According to r²SCAN, WRu2Si (P4/mmm) has an a-axis length of 2.856 Å, a c-axis lattice parameter of 6.601 Å, a calculated density of 12.77 g/cm3, a mean distance to the closest neighbouring atom of 2.546 Å and a shortest interatomic distance of 2.479 Å.
According to GGA-PBEsol, In substituting for Sn in Cs2SrSn2S4 (C2/m) (1 in 6) has a substitution energy of 0.12 eV.
According to HSE, a (110) slab of tetragonal lead tin sulfide Pb<sub>4</sub>SnS<sub>5</sub> (I4/m, No. 87) (slab thickness = 13.1 Å) has an EA of 3.00 eV.
According to GGA-PBEsol, a (100) slab of tetragonal BaMgGa<sub>3</sub> intermetallic (I-4m2, No. 119) (slab thickness = 11.3 Å) has a mean distance to the closest neighbouring atom of 2.811 Å, a slab thickness d between the centres of the outermost atoms of 9.432 Å and a shortest interatomic distance of 2.570 Å.
At the GAM level, As substituting for Sb (next to 3 Ga and 1 In) in InGa3PSb3 (P1) (1 in 12) (remark: doubtful: it includes the strain energy of another functional's geometry) shows a substitution energy of -0.28 eV.
At the r²SCAN level, a Pd<sub>Ni</sub> center in wolframite-type nickel molybdate (1 out of 4) (remark: doubtful: a missing or small moment may come from starting with too little spin, or none) shows a total spin magnetic moment of the cell of 6.015 Bohr magnetons.
According to WC, a Si<sub>P</sub> center in triclinic In<sub>2</sub>GaPAs<sub>2</sub> (P1, No. 1) (1 out of 6) has a theoretical occupied-unoccupied gap of 0.000 eV.
At the HSEsol level, monoclinic BaSrGeSe<sub>4</sub> (P2<sub>1</sub>/m, No. 11) shows a theoretical widest gap in the density of states around E<sub>F</sub> of 2.426 eV and a theoretical occupied-unoccupied gap of 2.426 eV.
According to DFT-LDA, a Zn<sub>Hg</sub><sup>×</sup> center (site 1 of 2) in rhombohedral mercury zinc sulfide HgZn<sub>3</sub>S<sub>4</sub> (R3m, No. 160) (48-atom supercell, referenced to the pure elements) (remark: doubtful: it includes the strain energy of another functional's geometry) has a formation enthalpy of -1.01 eV.
At the r2SCAN+rVV10 level, Mo substituting for Ru in B2 RuAl (Pm-3m) (1 in 16) shows a substitution energy of 1.20 eV.
At the optB88-vdW level, a (010) slab of orthorhombic WIrCo<sub>2</sub> intermetallic (Cmcm, No. 63) (slab thickness = 8.9 Å) (remark: doubtful: it includes the strain energy of another functional's geometry) shows a surface energy σ of 3.48 J/m^2.
At the MS-PBEl level, rhombohedral TiTa<sub>2</sub>NbMo<sub>4</sub> intermetallic (R-3m, No. 166) shows a near-Fermi-level density of states (DOS, window half-width ≈ 0.4 eV) of 0.973 states/eV per atom.
At the HSE level, triclinic Ir<sub>4</sub>Rh<sub>6</sub>NiPt<sub>3</sub> intermetallic (P1, No. 1) shows a near-Fermi-level density of states (DOS, window half-width ≈ 0.4 eV) of 0.902 states/eV per atom and a ΔE<sub>mix</sub> vs. C2/m Ir<sub>2</sub>Rh<sub>3</sub>Pt<sub>2</sub> and C2/m Ir<sub>2</sub>Rh<sub>3</sub>Ni<sub>2</sub> of -1.299 meV/atom.
At the HSEsol level, the (110) surface of Ti3W2Zn (P4/mmm) (9.0 Å film) shows a theoretical energy band gap of 0.00 eV.
According to DFT-LDA, a (001) slab of tetragonal LaScIn intermetallic (P4/nmm, No. 129) (slab thickness = 7.8 Å) (remark: doubtful: it includes the strain energy of another functional's geometry) has a surface energy σ of 0.69 J/m^2.
At the r2SCAN0 level, monoclinic Rb<sub>2</sub>OsO<sub>2</sub>F<sub>4</sub> (C2/m, No. 12) shows a theoretical occupied-unoccupied gap of 4.244 eV.
According to HSE06+D3, an ultrathin sheet of TiZrHfS6 (Cm) (2 monolayers) has a theoretical lowest direct bandgap of 1.500 eV.
According to HSE, a Co<sub>Cu</sub> center in tetragonal NbCuAl<sub>2</sub> intermetallic (P4/mmm, No. 123) (1 out of 8) has a near-Fermi-level density of states (DOS, window half-width ≈ 0.4 eV) of 0.224 states/eV per atom, a spin polarization around the Fermi energy of -13.64 %, a total spin magnetic moment of the cell of 2.732 Bohr magnetons and a largest atomic spin magnetic moment of 2.206 Bohr magnetons.
According to r²SCAN, tetragonal Ag<sub>3</sub>Cu<sub>7</sub> intermetallic (P4/mmm, No. 123) has an a-axis length of 2.865 Å, a c-axis lattice parameter of 16.10 Å, a calculated density of 9.657 g/cm3, a mean distance to the closest neighbouring atom of 2.546 Å and a shortest interatomic distance of 2.459 Å.
According to HSE12, monoclinic FeSbTe (P2<sub>1</sub>/c, No. 14) has a theoretical lowest direct bandgap of 1.227 eV.
At the GGA-PBEsol level, a (010) slab of orthorhombic NiAgIn<sub>2</sub> intermetallic (Imm2, No. 44) (slab thickness = 10.8 Å) (remark: doubtful: the cell's symmetry or starting geometry may have kept it from a lower structure) shows a surface energy σ of 1.09 J/m^2.
At the DFT-LDA level, tetragonal CrFeCo<sub>2</sub> intermetallic (I-4m2, No. 119) (remark: doubtful) shows a magnetic moment of 0.48 μ_B/atom.
At the HSE level, a (010) slab of orthorhombic cadmium zinc sulfide Cd<sub>4</sub>ZnS<sub>5</sub> (Imm2, No. 44) (slab thickness = 10.2 Å) shows a theoretical energy band gap of 2.69 eV.
According to HSE06+D3, monoclinic titanium tin platinum selenide Ti<sub>2</sub>SnPtSe<sub>8</sub> (C2/m, No. 12) has an average layer spacing d<sub>avg</sub> of 6.195 Å.
According to GGA-PBEsol, the (0001) surface of Sr3MnN3 (P63/m) (10.4 Å film) has a vacuum work function of 2.60 eV.
According to PET-OMat-S (machine-learned potential), Ni10Au2In3Co (Pmmm) has a ΔE<sub>f</sub> of 0.01 eV per atom.
At the HISS level, the (010) surface of ScAgSnS3 (Cmcm) (6.8 Å film) shows a theoretical energy band gap of 2.75 eV.
At the GGA-PBEsol level, a (010) slab of monoclinic Cd<sub>3</sub>HgSeTe<sub>3</sub> (Cm, No. 8) (slab thickness = 4.5 Å) shows an EA of 3.63 eV.
According to PET-OMat-S (machine-learned potential), tetragonal vanadium molybdenum oxide V<sub>2</sub>MoO<sub>6</sub> (P4<sub>2</sub>/mnm, No. 136) (remark: doubtful: it relaxed to a cell whose proportions differ from the given one's by over 8%) has a second-order elastic constant C<sub>44</sub> of 83.62 GPa and a ν (Hill average) of 0.304.
At the GGA-PBEsol level, a vanadium-for-Zr substitution in tetragonal zirconium molybdenum oxide ZrMoO<sub>4</sub> (I4<sub>1</sub>/amd, No. 141) (1 out of 4) shows a total spin magnetic moment of the cell of 9 Bohr magnetons and a largest atomic spin magnetic moment of 1.528 Bohr magnetons.
At the revTPSS level, a Pd<sub>Ca</sub> center in davemaoite (calcium metasilicate) (Pm-3m, No. 221) (dopant: Pd, 12.5%) shows a total spin magnetic moment of the cell of 2 Bohr magnetons and a largest atomic spin magnetic moment of 1.286 Bohr magnetons.
At the r²SCAN level, monoclinic IrCo<sub>2</sub>Cu<sub>2</sub>Al<sub>5</sub> intermetallic (C2/m, No. 12) shows an a-axis length of 11.96 Å, a lattice parameter b of 3.977 Å, a c-axis lattice parameter of 6.652 Å, a calculated density of 7.083 g/cm3, a mean distance to the closest neighbouring atom of 2.435 Å and a conventional unit cell angle β of 122.0 °.